DFT results

formula	functional	remark	ΔH<sub>rxn</sub>(298 K) [eV]
the reaction W(CH3)6(g) + 6 HCOOH(g) → W(s) + 12 CO(g) + 15 H2(g)	ωB97M(2) with measured sublimation enthalpies	the same calculation in ωB97M-V missed its lab check	7.73